Compound & Case & Functional & Sheet deformation energy [eV] \\
\hline
one W atom on free-standing pristine monolayer 1H-MoS2 & at the transition state for passing through & r2SCAN+rVV10 & 9.36 \\